Computed values

DFT (r2SCAN) gives substitutional Ga on the As site near the interface of HfO2 on GaAs(110) (depth 1.1 Å into GaAs from interface 1 (top GaAs(110)/HfO2 interface), bonded to 3 Ga and 1 Hf) (remark: one site in one model; shallow levels aren't counted) an equilibrium charge state with EF = E_VBM of GaAs of 0.00 e and a thermodynamically stable charge state at EF = E_CBM in GaAs of -2 e.